Simulation summary

crystal, case, method, remark, reverse barrier (from the adsorbed products) [eV]
(101)-oriented SiO2 in the alpha-cristobalite phase with 4.9 surface F atoms per nm², "etch step (*O)SiF3 + HF(g) + NH3(g) → *OH + NH3(g) + SiF4(g) (HF breaking the last Si-O back bond, with NH3 as the proton's relay; once the site has reacted with 2 HF), 1.63 nm² surface cell", rev-vdW-DF2//r2SCAN+rVV10, r2SCAN+rVV10 missed its lab check on barriers; a barrierless path may exist; a higher saddle may lie on the way; the saddle covers only a later part of the step; the saddle covers only part of the step, 0.08